Computed values

AsRhTe (No. 198) was studied in DD-RSH-CAM, where its calculated band gap equals 0.92 eV.
Mn$_{2}$Ni$_{3}$RuSc$_{2}$ (No. 69) was studied in r2SCAN meta-GGA (remark: without LO-TO splitting), where its highest zone-center phonon frequency equals 298 cm-1.
Within PBEsol+DMFT, O$_{4}$TaV (No. 22) (remark: not the ground state) is found to have a largest lasting moment of a d shell in the paramagnet of 1.945 μB and a largest instantaneous moment of a d shell of 2.158 μB.
GaHO$_{3}$Sr$_{2}$ (No. 107) was studied in DFT-LDA (remark: doubtful: it includes the strain energy of another functional's geometry), where its formation energy equals -2.37 eV/atom.
zincblende GaN (under an applied pressure of 4 GPa) was studied in DFT-LDA, where its calculated band gap equals 2.07 eV. Experiment gives GaN (zincblende, F-43m) at ambient pressure a band gap of 3.23 eV (298 K).
NbS$_{3}$V$_{2}$ (No. 155) was studied in PBEsol+DMFT, where its calculated band gap equals 0.00 eV.
Within DFT (PBEsol), AgBeNaSe$_{4}$Si (No. 82) (-1.6% [110] uniaxial strain) is found to have a static dielectric constant of 9.6.
Within vdW-DF, InS$_{3}$Sb (No. 161) is found to have a formation energy of -0.56 eV/atom.